Calculated properties

Q: What does r2SCAN give for the (001) face of Se1 Sr3 Te2 [Immm, #71] (film thickness 20.6 Å)?
A: The ionization potential (IP) is 4.5 eV.

Q: What does HISS+SOC give for the (110) face of Ba2 Se3 [I4_1md, #109] (film thickness 10.7 Å)?
A: The ionization potential (IP) is 5.5 eV.

Task: estimate the PBEsol result for the (110) surface of In2SnSe [I-42d] (9.0 Å film).
Answer: ionization potential (IP) 4.6 eV

Q: What does r2SCAN give for the (100) surface of gamma-TeO2 [P212121] (8.6 Å film)?
A: The ionization potential (IP) is 6.9 eV.

Q: What does SOGGA give for the (001) face of sodium trifluorocuprate [Pnma, #62] (film thickness 10.7 Å) (remark: doubtful)?
A: The ionization potential (IP) is 5.9 eV.

Q: What does PBEsol give for the (100) face of Al1 In1 Se2 [P-1, #2] (film thickness 14.8 Å)?
A: The ionization potential (IP) is 4.9 eV.

Q: What does PBEsol give for the (100) surface of Sc4GeO8 [C2/m] (5.0 Å film)?
A: The ionization potential (IP) is 6.2 eV.

Task: estimate the LDA result for the (100) face of cadmium metagermanate perovskite [Pnma, #62] (film thickness 10.6 Å).
Answer: ionization potential (IP) 6.2 eV

Q: What does HSE06 give for the (010) surface of Al2NP [Cm] (3.5 Å film)?
A: The ionization potential (IP) is 6.5 eV.

Q: What does vdW-DF-cx give for the (110) surface of CdZnS2 [I-42d] (4.0 Å film)?
A: The ionization potential (IP) is 6.0 eV.

Task: estimate the BEEF-vdW result for the (11-20) face of Cd1 Cl6 Sn1 [R-3, #148] (film thickness 9.4 Å).
Answer: ionization potential (IP) 7.9 eV

Q: What does HSE06 give for the (010) face of O7 Sc2 Zr2 [C2/m, #12] (film thickness 8.9 Å)?
A: The ionization potential (IP) is 7.9 eV.

Task: estimate the r²SCAN+rVV10 result for a N substitutional on S (next to 2 Mo and 1 W) in a sheet of Mo1 S2 Se2 W1 (1 in every 12 substituted) (remark: doubtful).
Answer: ionization potential (IP) 5.1 eV

Task: estimate the MS-PBEl result for the (11-20) face of Be1 H1 Sb1 Sr1 [P3m1, #156] (film thickness 16.8 Å).
Answer: ionization potential (IP) 4.2 eV

Task: estimate the HISS result for the (11-20) face of Br6 Sn1 Zr1 [R-3, #148] (film thickness 6.8 Å).
Answer: ionization potential (IP) 7.6 eV

Q: What does optB86b-vdW give for the (100) face of Ca1 O8 Ti2 W1 [C2/m, #12] (film thickness 3.5 Å)?
A: The ionization potential (IP) is 5.1 eV.

Task: estimate the PBEsol result for the (11-20) face of I1 O6 Pt1 Rb1 [P312, #149] (film thickness 10.4 Å).
Answer: ionization potential (IP) 6.1 eV

Q: What does LDA give for the (11-20) surface of Li2S [P63/mmc] (7.8 Å film)?
A: The ionization potential (IP) is 5.2 eV.

Q: What does EV93 give for the (010) face of Ba2 H1 P1 Pd1 [P2_1/m, #11] (film thickness 6.6 Å)?
A: The ionization potential (IP) is 2.3 eV.

Task: estimate the r2SCAN result for the (100) face of Mg1 S1 Se2 Zn2 [I-4m2, #119] (film thickness 6.0 Å).
Answer: ionization potential (IP) 6.0 eV

Q: What does HSEsol give for the (101) face of Au1 Ga1 Se2 [P4_2/m, #84] (film thickness 17.6 Å)?
A: The ionization potential (IP) is 6.6 eV.

Q: What does PBEsol give for the (100) face of La2 N3 O1 Ta1 [Immm, #71] (film thickness 4.0 Å)?
A: The ionization potential (IP) is 3.0 eV.

Q: What does LDA give for a (10-10) surface slab of Br6 Na1 Rb2 Rh1 (thickness t ≈ 13 Å (ordered-cell indices), K substitution at the outermost Rb sites)?
A: The ionization potential (IP) is 5.6 eV.

Task: estimate the PBEsol+D3 result for the (110) face of Ag1 Br4 Cs5 [I4/mmm, #139] (film thickness 14.5 Å).
Answer: ionization potential (IP) 3.3 eV

Task: estimate the HSE06 result for the (11-20) face of At1 Ba1 Bi1 Sr1 [R3m, #160] (film thickness 5.0 Å).
Answer: ionization potential (IP) 3.9 eV

Task: estimate the LDA result for the (11-20) face of Cl6 Ge1 Sc1 Tl1 [P312, #149] (film thickness 10.0 Å).
Answer: ionization potential (IP) 6.7 eV

Q: What does r2SCAN give for the (001) face of Br1 Sb1 Sr2 [I4_1/amd, #141] (film thickness 10.0 Å)?
A: The ionization potential (IP) is 3.9 eV.

Q: What does LAK give for the (10-10) face of cesium magnesium tribromide [P6_3/mmc, #194] (film thickness 19.6 Å)?
A: The ionization potential (IP) is 6.1 eV.

Task: estimate the r2SCAN result for the (100) face of Pb4 Sn1 Te5 [Immm, #71] (film thickness 6.8 Å).
Answer: ionization potential (IP) 4.3 eV

Q: What does LDA give for the (100) face of Ag1 Al1 Mg2 S4 [I-42m, #121] (film thickness 14.2 Å)?
A: The ionization potential (IP) is 6.4 eV.

Task: estimate the rev-vdW-DF2 result for the (11-20) surface of TlCdSbBr6 [P312] (14.3 Å film).
Answer: ionization potential (IP) 6.7 eV

Q: What does LDA give for the (11-20) face of Au1 P1 Sr1 [P-6m2, #187] (film thickness 4.3 Å)?
A: The ionization potential (IP) is 3.2 eV.